DFT results

GaBa2GeN (P2_1/m), B_Ge center, at the chemical potential limit most favorable to the defect
functional: r2SCAN+rVV10 with HSE06 band edges
ΔH_f (E_F = E_VBM + E_g/2): 4.05 eV

calcium bismuth selenide (Ca2Bi2Se5) (P-3m1), Bi_i center, at the chemical potential limit most favorable to the defect
functional: r2SCAN+rVV10 with HSE06 band edges
remark: further charges may be stable
ΔH_f (E_F = E_VBM + E_g/2): 0.59 eV